DFT results

## trigonal Hf2CN4 (P-3m1, no. 164), +2% strain applied along the [0001] axis
HSE06 results
mean transverse strain: -0.540 %

## δ-GaSe, -2% strain applied along the [1-100] axis
r2SCAN+D3(BJ) results
mean transverse strain: 0.438 %

## rhombohedral BaPdCdGa (R3m, no. 160), -1% strain applied along the [0001] axis
r²SCAN results
mean transverse strain: 0.262 %

## tetragonal DyTi2Co2 (I4/mmm, no. 139), +0.75% strain applied along the [100] axis
PBEsol results
mean transverse strain: -0.250 %